Compound	Case	Theory	Ir 4f7/2 core-electron binding energy (CEBE) from E<sub>F</sub> on a scale anchored to one measured line [eV]	Ir 4f7/2 binding energy shift relative to the substrate peak [eV]	Ir 4f7/2 CLS in the initial-state approximation, relative to the substrate peak [eV]	Screening component of the substrate-referenced iridium 4f7/2 binding-energy shift [eV]
Ir(111) surface with a 1/4 ML (2×2) oxygen overlayer in fcc hollow sites	surface Ir atom (bonded to 9 Ir, and to O of the adsorbate; 1.2 Å below the adsorbate-free surface's top heavy atom) beside intact adsorbed O2, adsorbate coverage of 0.98 per nm²	r2SCAN ΔSCF on r2SCAN+rVV10 geometries	60.59	-0.22	-0.32	0.10